Crystal  Case  Method  Remark  Result
low-density a-InGaZnO4 (ρ = 5.53 g/cm³)  H that isn't a hydroxyl's at an O vacancy holding one H (charge 0; with one electron trapped on metals)  LAK on r2SCAN geometries  not checked against measurements; a learned potential made the glass; such forms are almost never the stable ones; most sites may ionize in a larger cell; some sites aren't minima in HSE06  average isotropic ¹H hyperfine coupling constant over 26 sites 64 MHz; lowest ¹H A_iso among 26 sites 4.0 MHz; ¹H Fermi contact hyperfine coupling (highest of 26 sites) 210 MHz; spread (1 s.d.) of the isotropic hyperfine constant a_iso of ¹H among 26 sites 57 MHz
amorphous Ga-Zn mixed oxide with a molar Ga-to-Zn ratio of 5:1  H atom (neighbours Zn at 1.73 Å (which has 3 O), Ga at 1.81 Å (3 O); nearest O at 2.55 and 2.77 Å) at an O vacancy holding one H (charge 0; as H on metal; the missing O was bonded to 2 Ga and 1 Zn; nearest metals Ga at 1.6 Å, Ga at 1.9 Å, Zn at 2.3 Å, Ga at 3.0 Å and Ga at 3.3 Å)  HSE06 on r2SCAN geometries  not checked against measurements; a learned potential made the glass; this form is never the stable one in HSE06  A_iso(¹H) 262 MHz; smallest-magnitude eigenvalue of the ¹H hyperfine matrix 256 MHz; ¹H HFCC (intermediate-magnitude principal component) 257 MHz; principal value of A(¹H) with the largest magnitude 273 MHz